DFT results

GaAs (110) surface, bare before adsorption, with 17.7 × 10¹⁴ Br atoms/cm² adsorbed, 1.35 nm² surface cell | r2SCAN+rVV10 (remark: a lower structure may exist; a rebuilt layer, which a real surface needn't reach; from a provisional projection) | average ICOHP of the intact As–Ga back bonds before surface modification (lifted surface As bonded to 1 added Br): -4.64 eV | post-modification average ICOHP of the intact back-bonds to Ga from a raised surface As coordinated to 1 added Br: -5.28 eV